Calculated properties

the reaction Ru(Me-amd)2(CO)2* → Ru(Me-amd)2(CO)* + CO* on Ru(0001) precovered with 5.0 CH3 per nm², 1.59 nm² cell, Me-amd: N,N'-dimethylacetamidinate by rev-vdW-DF2 (remark: this method missed its lab check on clean surfaces' barriers; the clean surface was searched harder than the layer; it binds differently on the clean surface) → E$_{TS}$(covered) − E$_{TS}$(clean), both relative to the gas phase 2.94 eV
Ta_Zn-doped Zn$_{2}$SnO$_{4}$ (P$_{4122}$) at 12.5% site fraction, 3.1×10²¹ Ta/cm³, periodic supercell, dopant charge state q = 0, site next to 6 O, undoped r2SCAN cell parameters, site point group 1, SOC not included by HSE06 on r2SCAN geometries (remark: not checked against measurements) → theoretical mean energy of the second-lowest majority-spin in-gap impurity band relative to the VBM 2.38 eV, theoretical lowest energy of the second-lowest majority-spin impurity band in the forbidden gap, measured from the valence-band maximum 1.64 eV, theoretical upper band edge of the second-lowest majority-spin defect band in the gap, relative to the valence band top 2.62 eV, occupation of the second majority-spin in-gap impurity band counted up from the lowest 100 %, fraction on the tantalum atom of the second-lowest majority-spin impurity band in the gap 8 %, site-projected weight on the neighbors of Ta (second in-gap impurity band from the bottom, majority spin) 39 %
free-standing hexagonal BN monolayer with one B atom replaced by Zr by rev-vdW-DF2 (remark: such values missed their lab check) → charge-state transition level (+/0) referenced to the VBM 1.47 eV, Fermi-level position of the +1/0 charge-state transition, with the vacuum level as zero -4.51 eV
one argon atom introduced into the amorphous TiSi structure, in one cell, at the highest saddle of the easiest endless path, with nearby atoms Ti 2.34, Ti 2.40, Ti 2.45, Si 2.68 Å away, without zero-point energy by DFT (r2SCAN) (remark: not checked against measurements; the chain of hops may not join up in DFT; for H in metallic glasses such barriers are mostly above the measured ones; a learned potential made the glass) → permeation barrier per Ar atom with respect to Ar gas 7.04 eV
one F atom replacing one O atom in a-InGaZnO$_{4}$ at a reduced density of 4.75 g/cm³ by HSE06 (relaxed in HSE06) (remark: a learned potential made the glass; not checked against measurements; a lower hop is often missed; one hop doesn't show how mobile it is) → standard deviation over sites of the lowest single-hop barrier for F migration, charge +1 0.46 eV
diffusion of the pair of substitutional Cu and a vacancy on Si sites along the (011) twin boundary in MnP-type NiSi by DFT (r2SCAN) (remark: not checked against measurements) → segregation energy referenced to the identical defect in bulk NiSi (negative values favor segregation) -0.32 eV
ordered Hf$_{0.5}$Zr$_{0.5}$O$_{2}$ (space group Pc, #7), $\mathrm{Ga_{Hf}}$–$\mathrm{H_{i}}$ pair, polar orthorhombic phase, Hf and Zr in alternate (001) planes, charge +1, spin 1/2, about C1 symmetry, nucleus: Ga with 5 O at 1.92 to 2.01 Å and 1 H at 2.15 Å, part of the defect, 2.5 Å from the atom with the most spin by hybrid DFT (HSE06) (remark: a lower, rearranged state exists) → nuclear quadrupole coupling constant (NQCC) of gallium-69 16.5 MHz, η$_{EFG}$ 0.69, N↑ − N↓ in the atom's Voronoi cell -0.001 electrons, s-orbital spin population in the atom's PAW sphere -0.002 electrons, atomic p spin population ρ$_{p}$ (PAW sphere) -0.002 electrons, d-orbital spin population in the atom's PAW sphere 0.002 electrons
bilayer of H-WSTe (S-W-Te from the bottom) in AbA BcB stacking, sites labeled bottom to top, uppercase for anions and lowercase for cations by optB86b-vdW (remark: not checked against measurements; rough, as the gap is nearly or fully closed; sensitive to the choice of valence shells) → interlayer distance between facing atomic planes 3.200 Å